According to hybrid DFT (HSE06), an O vacancy with added 2 H near the interface of SiO2 on Si0.75Ge0.25(110) strained to Si (z = 0.3 Å into amorphous SiO2, with z = 0 at interface 1) (remark: one site in one model; not checked against measurements) has a binding energy (positive if bound) relative to 2 separate atoms of interstitial H 5.2 Å into the amorphous SiO2 (Fermi level at the VBM of Si0.75Ge0.25) of 2.20 eV, a binding energy (positive if bound) relative to 2 separate atoms of interstitial H 5.2 Å into the amorphous SiO2 (Fermi level at mid-gap of Si0.75Ge0.25) of 3.10 eV and a binding energy (positive if bound) relative to 2 separate atoms of interstitial H 5.2 Å into the amorphous SiO2 (Fermi level at the CBM of Si0.75Ge0.25) of 3.99 eV.